{"compound": "α-cristobalite SiO2(101) surface with 4.9 NH2/nm²", "system": "band of the free N-H stretch of weakly hydrogen-bonded NH2 bonded to Hf and Si (one mode per cell) at the reacting site after the step N-H* + HfCl4 → N-HfCl3* + HCl, 1.6 nm² cell", "method": "PBEsol", "remark": "one of several forms of this termination; the product may have lower forms", "average length of the stretching bonds [Å]": 1.026}